Computed values

[GGA-PBEsol] CsI [Fm-3m]: Voigt–Reuss–Hill shear modulus = 4.47 GPa, Young's modulus (Voigt–Reuss–Hill average) = 11.69 GPa, c11 = 25.01 GPa, c12 = 2.61 GPa, c44 = 2.15 GPa, highest Gamma-point phonon wavenumber of the calculated cell = 64.89 1/cm; vs expt.: CsI (CsCl type, Pm-3m): shear modulus 7.37 GPa (286 K, Hill average from single-crystal constants, ultrasonic pulse); CsI (Pm-3m): Young's modulus 18 GPa